r2SCAN on r2SCAN+rVV10 geometries predicts that a surface Rh atom (bonded to 9 Rh, and to In of the adsorbate; level with the adsorbate-free surface's top heavy atom; one of 3 alike) beside reacted InMe3 (split into CH3In (on Rh) and 2 × CH3 (on Rh)) on pristine Rh(111) (coverage 1.01 per nm²) (remark: other products may be lower) has an atoms-in-molecules (AIM) charge on Rh in the ground state of -0.19 e, a Bader charge of Rh with the core hole (hole charge included) of -0.28 e and a range of initial-state Rh 3d5/2 core-level shifts among like atoms (max − min) of 0.09 eV.